Q: What does r2SCAN+rVV10 give for C15H12ClN3O5 in P21?
A: The m_e* is 3.60 m0.

Q: What does r2SCAN+U give for ZnNiVO(PO4)2 in Pnma, orthorhombic?
A: The m_e* is 8.50 m0.

Q: What does r2SCAN+rVV10 give for Ba2Cd2Sb3 in C2/m, monoclinic?
A: The m_e* is 0.25 m0.

Task: estimate the r2SCAN+rVV10 result for RbCePo2 in P63/mmc.
Answer: m_e* 20.00 m0

Task: estimate the r2SCAN+rVV10 result for Na3Pm2HoSe6 in C2/m, monoclinic.
Answer: m_e* 0.49 m0

Task: estimate the r2SCAN+rVV10 result for BaP4Te2 in Pnma.
Answer: m_e* 0.59 m0

Task: estimate the DFT (r2SCAN) result for FrRb2Ga9 in I-4m2.
Answer: m_e* 0.42 m0

Q: What does r2SCAN+rVV10 give for Sb2CNH3F14 in P21/m?
A: The m_e* is 1.10 m0.

Task: estimate the DFT (r2SCAN) result for Ca3Cd2O5 in C2/m, monoclinic.
Answer: m_e* 0.35 m0

Q: What does r2SCAN+rVV10 give for RbCaScBr6 in P-31c, trigonal?
A: The m_e* is 32.00 m0.

Task: estimate the r2SCAN+rVV10 result for Tl3Tb2HoTe6 in C2/m, monoclinic.
Answer: m_e* 0.56 m0

Q: What does DFT (r2SCAN) give for BaNd2ZnO5 in I4/mcm?
A: The m_e* is 0.76 m0.

Task: estimate the r2SCAN+rVV10 result for C14H10Cl3NO4 in C2.
Answer: m_e* 26.00 m0

Q: What does DFT (r2SCAN) give for Rb2CdP2O7 in P21/c?
A: The m_e* is 0.55 m0.

Q: What does r2SCAN+rVV10 give for Mg2SnBr6 in P-31m, trigonal?
A: The m_e* is 0.80 m0.

Task: estimate the r2SCAN+U result for Pb2MnTeO6 in Fm-3m, cubic.
Answer: m_e* 0.49 m0